Computed values

orthorhombic Zn2BeO3 [Imm2]; HSE06 hybrid DFT; theoretical energy gap 3.56 eV
Sr2Pd [I4/mcm]; r2SCAN meta-GGA; theoretical energy gap 0.00 eV